DFT results

| formula | system | method | remark | result |
|---|---|---|---|---|
| NH2/NH-terminated amorphous Si3N4 (4.3 NH2/nm², 4.3 NH/nm²) | reaction Mo(MeCp)(CO)2(NO) → Mo(MeCp)(CO)(NO)* + CO (Mo(MeCp)(CO)2(NO) = dicarbonyl(methylcyclopentadienyl)(nitrosyl)molybdenum), simulation cell cross-section 1.16 nm² | r²SCAN+rVV10 | one patch of a glass that a learned potential made; the slab has a lower form | dTS(Mo–N) of the bond formed in the reaction 2.22 angstrom; dTS(Mo–C) of the bond cleaved in the reaction 2.54 angstrom; lower bound on the saddle-point imaginary frequency 198 cm^-1; zero-point energy correction to the transition-state energy relative to the separated reactants -0.01 eV |
| a-Si2N2O surface with 1.7 NH2 nm⁻², 3.4 OH nm⁻² and 3.4 NH nm⁻² | reaction MoF6 → MoF5* + F* (opening one of the surface's Si-N bonds), simulation cell cross-section 1.18 nm² | r²SCAN+rVV10 | one patch of a glass that a learned potential made; the slab has a lower form | dTS(Mo–N) of the bond formed in the reaction 2.13 angstrom; dTS(F–Si) of the bond formed in the reaction 1.75 angstrom; dTS(Mo–F) of the bond cleaved in the reaction 2.30 angstrom; dTS(N–Si) of the bond cleaved in the reaction 2.05 angstrom; lower bound on the saddle-point imaginary frequency 25 cm^-1 |
| pristine Mo(110) | reaction Mo(NtBu)2(NMe2)2 → Mo(NtBu)2(NMe2)* + NMe2* (Mo(NtBu)2(NMe2)2 = bis(tert-butylimido)bis(dimethylamido)molybdenum), simulation cell cross-section 1.54 nm² | r²SCAN+rVV10 | - | dTS(Mo–N) of the bond cleaved in the reaction 2.47 angstrom; lower bound on the saddle-point imaginary frequency 45 cm^-1 |
| bare C54-TiSi2(001) | reaction Mo(NMe2)4 → Mo(NMe2)3* + NMe2* (Mo(NMe2)4 = tetrakis(dimethylamido)molybdenum), 1.57 nm² cell | r²SCAN+rVV10 | other bonds change too; the slab has a lower form | dTS(Mo–N) of the bond cleaved in the reaction 4.12 angstrom; lower bound on the saddle-point imaginary frequency 168 cm^-1 |
| pristine Cu(111) | reaction Mo(MeCp)(CO)2(NO) → Mo(MeCp)(CO)2* + NO* (Mo(MeCp)(CO)2(NO) = dicarbonyl(methylcyclopentadienyl)(nitrosyl)molybdenum), simulation cell cross-section 0.88 nm² | r²SCAN+rVV10 | a structure isn't fully relaxed | dTS(Mo–N) of the bond cleaved in the reaction 2.57 angstrom; lower bound on the saddle-point imaginary frequency 164 cm^-1 |